First-principles data

Task: estimate the rev-vdW-DF2 result for rhombohedral ordered InTe0.5Se0.5 (No. 160).
Answer: Hill shear modulus 12.65 GPa, isotropic Young's modulus in the Voigt–Reuss–Hill (VRH) scheme 32.16 GPa, stiffness matrix element C11 54.69 GPa, stiffness matrix element C12 17.24 GPa, stiffness matrix element C13 12.30 GPa and stiffness matrix element C33 29.08 GPa

Q: What does PET-OMat-S (machine-learned potential) give for tetragonal CuHf2Nb2 (No. 139)?
A: The Hill shear modulus is 37.21 GPa, the isotropic Young's modulus in the Voigt–Reuss–Hill (VRH) scheme is 101.8 GPa, the stiffness matrix element C11 is 185.9 GPa, the stiffness matrix element C12 is 103.5 GPa, the stiffness matrix element C13 is 103.7 GPa and the stiffness matrix element C33 is 166.7 GPa.

Q: What does DFT (PBEsol) give for orthorhombic I4InRb3 (No. 65)?
A: The Hill shear modulus is 5.50 GPa, the isotropic Young's modulus in the Voigt–Reuss–Hill (VRH) scheme is 14.41 GPa, the Poisson's ratio (Hill) is 0.311, the aggregate compressional wave velocity VP is 2.253 km/s and the transverse wave speed cT in a polycrystalline solid is 1.180 km/s.

Q: What does Stillinger-Weber (force field) give for rhombohedral Hg3S3TeZn (No. 160)?
A: The Hill shear modulus is 23.25 GPa, the isotropic Young's modulus in the Voigt–Reuss–Hill (VRH) scheme is 62.37 GPa, the stiffness matrix element C11 is 98.17 GPa, the stiffness matrix element C12 is 50.99 GPa, the stiffness matrix element C13 is 46.80 GPa and the stiffness matrix element C33 is 104.9 GPa.

Q: What does DFT (PBEsol) give for orthorhombic Li3Na3Po2Te (No. 44)?
A: The Hill shear modulus is 9.59 GPa, the isotropic Young's modulus in the Voigt–Reuss–Hill (VRH) scheme is 25.01 GPa, the highest zone-center phonon frequency of the computed cell is 259.0 cm-1, the alloy formation enthalpy from the Immm parent compounds Na6TePo2 and Li6TePo2 is 45.03 meV atom⁻¹, the Poisson's ratio (Hill) is 0.304 and the aggregate compressional wave velocity VP is 2.896 km/s.

Task: estimate the PET-OMAD-S (machine-learned potential) result for tetragonal Na4Zn (No. 139).
Answer: Hill shear modulus 4.86 GPa, isotropic Young's modulus in the Voigt–Reuss–Hill (VRH) scheme 12.64 GPa, stiffness matrix element C11 15.99 GPa, stiffness matrix element C12 5.94 GPa, stiffness matrix element C13 9.26 GPa and stiffness matrix element C33 13.46 GPa

Q: What does DFT (PBEsol) give for triclinic AlInLi2SSe3 (No. 1)?
A: The Hill shear modulus is 15.96 GPa, the isotropic Young's modulus in the Voigt–Reuss–Hill (VRH) scheme is 41.95 GPa, the highest zone-center phonon frequency of the computed cell is 409.7 cm-1, the alloy formation enthalpy from the I-4 parent compounds Li2InAlSe4 and Li2InAlS4 is 1.907 meV atom⁻¹, the Poisson's ratio (Hill) is 0.315 and the aggregate compressional wave velocity VP is 3.959 km/s.

Q: What does SevenNet-0 (machine-learned potential) give for tetragonal PdRuSc2 (No. 123)?
A: The Hill shear modulus is 18.72 GPa, the isotropic Young's modulus in the Voigt–Reuss–Hill (VRH) scheme is 53.76 GPa, the stiffness matrix element C11 is 174.2 GPa, the stiffness matrix element C12 is 119.2 GPa, the stiffness matrix element C13 is 124.2 GPa and the stiffness matrix element C33 is 176.4 GPa.

Task: estimate the MACE-MPA-0 (machine-learned potential) result for tetragonal CuRh3 (No. 123).
Answer: Hill shear modulus 101.4 GPa, isotropic Young's modulus in the Voigt–Reuss–Hill (VRH) scheme 263.0 GPa, stiffness matrix element C11 388.4 GPa, stiffness matrix element C12 114.2 GPa, stiffness matrix element C13 171.6 GPa and stiffness matrix element C33 263.8 GPa

Task: estimate the PET-OMat-S (machine-learned potential) result for cubic BeS4Zn3 (No. 215).
Answer: Hill shear modulus 39.41 GPa, isotropic Young's modulus in the Voigt–Reuss–Hill (VRH) scheme 100.4 GPa, stiffness matrix element C11 108.7 GPa, stiffness matrix element C12 56.84 GPa, stiffness matrix element C44 52.18 GPa and Poisson's ratio (Hill) 0.274

Task: estimate the PET-OMat-S+D3(BJ) (machine-learned potential) result for tetragonal AgAlS4Sn (No. 82).
Answer: Hill shear modulus 15.49 GPa, isotropic Young's modulus in the Voigt–Reuss–Hill (VRH) scheme 40.58 GPa, stiffness matrix element C11 48.73 GPa, stiffness matrix element C12 22.64 GPa, stiffness matrix element C13 32.57 GPa and stiffness matrix element C33 50.25 GPa

Q: What does DFT (PBEsol) give for tetragonal Al2As7Ga2In3 (No. 119)?
A: The Hill shear modulus is 33.58 GPa, the isotropic Young's modulus in the Voigt–Reuss–Hill (VRH) scheme is 85.66 GPa, the stiffness matrix element C11 is 115.5 GPa, the stiffness matrix element C12 is 26.76 GPa and the stiffness matrix element C13 is 48.53 GPa.

Q: What does DFT (PBEsol) give for triclinic Ag2In2SSeTe2 (No. 1)?
A: The Hill shear modulus is 14.63 GPa, the isotropic Young's modulus in the Voigt–Reuss–Hill (VRH) scheme is 39.95 GPa, the highest zone-center phonon frequency of the computed cell is 283.9 cm-1, the alloy formation enthalpy from the Cc parent compounds AgInSTe and AgInSeTe is 0.192 meV atom⁻¹, the Poisson's ratio (Hill) is 0.366 and the aggregate compressional wave velocity VP is 3.447 km/s.

Q: What does MACE-MPA-0+D3(BJ) (machine-learned potential) give for MgZn3Se4 (P-43m)?
A: The Hill shear modulus is 23.22 GPa, the isotropic Young's modulus in the Voigt–Reuss–Hill (VRH) scheme is 61.74 GPa, the stiffness matrix element C11 is 78.39 GPa, the stiffness matrix element C12 is 51.33 GPa, the stiffness matrix element C44 is 33.34 GPa and the Poisson's ratio (Hill) is 0.330.

Q: What does PET-OMat-S (machine-learned potential) give for cubic Ba2MnO6Zr (No. 225) (remark: not the ground state)?
A: The Hill shear modulus is 97.30 GPa, the isotropic Young's modulus in the Voigt–Reuss–Hill (VRH) scheme is 238.9 GPa, the stiffness matrix element C11 is 271.5 GPa, the stiffness matrix element C12 is 83.55 GPa, the stiffness matrix element C44 is 99.59 GPa and the Poisson's ratio (Hill) is 0.228.

Q: What does DFT (PBEsol) give for monoclinic ordered CdAs1.5P0.5 (No. 5)?
A: The Hill shear modulus is 22.07 GPa, the isotropic Young's modulus in the Voigt–Reuss–Hill (VRH) scheme is 57.17 GPa, the highest zone-center phonon frequency of the computed cell is 361.7 cm-1, the alloy formation enthalpy from the I4122 parent compounds CdAs2 and CdP2 is 11.05 meV atom⁻¹, the Poisson's ratio (Hill) is 0.295 and the aggregate compressional wave velocity VP is 3.694 km/s.

Task: estimate the MACE-MPA-0 (machine-learned potential) result for BaSc2O2 (I4/mmm).
Answer: Hill shear modulus 22.49 GPa, isotropic Young's modulus in the Voigt–Reuss–Hill (VRH) scheme 54.98 GPa, stiffness matrix element C11 88.20 GPa, stiffness matrix element C12 31.80 GPa, stiffness matrix element C13 19.70 GPa and stiffness matrix element C33 29.13 GPa

Q: What does DFT (PBEsol) give for monoclinic Hg3MgS2SeTe (No. 8)?
A: The Hill shear modulus is 13.54 GPa, the isotropic Young's modulus in the Voigt–Reuss–Hill (VRH) scheme is 36.71 GPa, the highest zone-center phonon frequency of the computed cell is 321.2 cm-1, the alloy formation enthalpy from the Cm parent compounds Hg4S2SeTe and Mg4S2SeTe is 15.89 meV atom⁻¹, the Poisson's ratio (Hill) is 0.356 and the aggregate compressional wave velocity VP is 2.995 km/s.

Task: estimate the MACE-MPA-0+D3(BJ) (machine-learned potential) result for triclinic AsGaIn5P3Sb2 (No. 1).
Answer: Hill shear modulus 21.98 GPa, isotropic Young's modulus in the Voigt–Reuss–Hill (VRH) scheme 58.71 GPa, highest zone-center phonon frequency of the computed cell 318.7 cm-1, alloy formation enthalpy from the C222 parent compounds In5GaP4Sb2 and In5GaAs4Sb2 -2.720 meV atom⁻¹, Poisson's ratio (Hill) 0.335 and empirically estimated Vickers hardness 3.319 GPa

Task: estimate the DFT (PBEsol) result for rhombohedral BiCa2LaO6 (No. 148).
Answer: Hill shear modulus 55.79 GPa, isotropic Young's modulus in the Voigt–Reuss–Hill (VRH) scheme 143.4 GPa, stiffness matrix element C11 208.8 GPa, stiffness matrix element C12 94.54 GPa and stiffness matrix element C13 65.81 GPa

Q: What does PET-OMat-S (machine-learned potential) give for trigonal Pt2SrYZn2 (No. 164)?
A: The Hill shear modulus is 22.18 GPa, the isotropic Young's modulus in the Voigt–Reuss–Hill (VRH) scheme is 60.01 GPa, the stiffness matrix element C11 is 120.7 GPa, the stiffness matrix element C12 is 76.27 GPa, the stiffness matrix element C13 is 44.39 GPa and the stiffness matrix element C33 is 75.24 GPa.

Q: What does SevenNet-l3i5 (machine-learned potential) give for hexagonal BiF6HgK (No. 174)?
A: The Hill shear modulus is 11.06 GPa, the isotropic Young's modulus in the Voigt–Reuss–Hill (VRH) scheme is 31.39 GPa, the Poisson's ratio (Hill) is 0.419, the aggregate compressional wave velocity VP is 3.359 km/s, the transverse wave speed cT in a polycrystalline solid is 1.257 km/s and the elastic-constant Debye temperature TD is 172.9 K.

Q: What does r2SCAN meta-GGA give for trigonal BaO6Rh2 (No. 162)?
A: The Hill shear modulus is 33.81 GPa, the isotropic Young's modulus in the Voigt–Reuss–Hill (VRH) scheme is 90.61 GPa, the stiffness matrix element C11 is 203.3 GPa, the stiffness matrix element C12 is 124.6 GPa, the stiffness matrix element C13 is 50.83 GPa and the stiffness matrix element C33 is 95.46 GPa.

Task: estimate the SevenNet-l3i5 (machine-learned potential) result for tetragonal NbSi2Ti2 (No. 127).
Answer: Hill shear modulus 81.56 GPa, isotropic Young's modulus in the Voigt–Reuss–Hill (VRH) scheme 209.1 GPa, stiffness matrix element C11 280.8 GPa, stiffness matrix element C12 127.8 GPa, stiffness matrix element C13 107.1 GPa and stiffness matrix element C33 211.9 GPa

Task: estimate the MACE-MPA-0 (machine-learned potential) result for tetragonal IrMoNb2Ru4 (No. 123).
Answer: Hill shear modulus 83.60 GPa, isotropic Young's modulus in the Voigt–Reuss–Hill (VRH) scheme 225.6 GPa, stiffness matrix element C11 327.8 GPa, stiffness matrix element C12 191.4 GPa, stiffness matrix element C13 214.3 GPa and stiffness matrix element C33 361.2 GPa

Q: What does SevenNet-l3i5+D3(BJ) (machine-learned potential) give for monoclinic BeSTeZn (No. 6)?
A: The Hill shear modulus is 27.32 GPa, the isotropic Young's modulus in the Voigt–Reuss–Hill (VRH) scheme is 71.42 GPa, the highest zone-center phonon frequency of the computed cell is 476.4 cm-1, the alloy formation enthalpy from the Pmn21 parent compounds BeZnTe2 and BeZnS2 is 83.00 meV atom⁻¹, the Poisson's ratio (Hill) is 0.307 and the aggregate compressional wave velocity VP is 4.563 km/s.

Task: estimate the PET-OMat-S (machine-learned potential) result for orthorhombic Br4Cu2KNa (No. 23).
Answer: Hill shear modulus 3.19 GPa, isotropic Young's modulus in the Voigt–Reuss–Hill (VRH) scheme 8.62 GPa, Poisson's ratio (Hill) 0.350, aggregate compressional wave velocity VP 2.022 km/s, transverse wave speed cT in a polycrystalline solid 0.972 km/s and elastic-constant Debye temperature TD 103.3 K

Q: What does PET-OMat-S (machine-learned potential) give for La2ScZn (P4mm)?
A: The Hill shear modulus is 20.54 GPa, the isotropic Young's modulus in the Voigt–Reuss–Hill (VRH) scheme is 50.11 GPa, the stiffness matrix element C11 is 60.29 GPa, the stiffness matrix element C12 is 17.79 GPa, the stiffness matrix element C13 is 22.65 GPa and the stiffness matrix element C33 is 32.11 GPa.

Task: estimate the r2SCAN meta-GGA result for ScMn2Si2 (I4/mmm) (remark: doubtful).
Answer: Hill shear modulus 78.66 GPa, isotropic Young's modulus in the Voigt–Reuss–Hill (VRH) scheme 196.3 GPa, stiffness matrix element C11 196.7 GPa, stiffness matrix element C12 116.6 GPa, stiffness matrix element C13 75.63 GPa and stiffness matrix element C33 240.2 GPa

Q: What does PET-OMat-S (machine-learned potential) give for cubic Cd4O3S (No. 215)?
A: The Hill shear modulus is 16.84 GPa, the isotropic Young's modulus in the Voigt–Reuss–Hill (VRH) scheme is 47.15 GPa, the highest zone-center phonon frequency of the computed cell is 397.6 cm-1, the alloy formation enthalpy from the F-43m parent compounds CdS and CdO is 44.39 meV atom⁻¹, the Poisson's ratio (Hill) is 0.400 and the aggregate compressional wave velocity VP is 4.181 km/s.

Task: estimate the PET-OMAD-S (machine-learned potential) result for trigonal Al6AsP2Sb3 (No. 156).
Answer: Hill shear modulus 30.50 GPa, isotropic Young's modulus in the Voigt–Reuss–Hill (VRH) scheme 78.58 GPa, stiffness matrix element C11 102.2 GPa, stiffness matrix element C12 44.24 GPa, stiffness matrix element C13 34.76 GPa and stiffness matrix element C33 125.6 GPa

Task: estimate the PET-OMat-S+D3(BJ) (machine-learned potential) result for orthorhombic Cd4S2SeTe (No. 38).
Answer: Hill shear modulus 13.33 GPa, isotropic Young's modulus in the Voigt–Reuss–Hill (VRH) scheme 36.78 GPa, Poisson's ratio (Hill) 0.380, aggregate compressional wave velocity VP 3.604 km/s, transverse wave speed cT in a polycrystalline solid 1.589 km/s and elastic-constant Debye temperature TD 175.2 K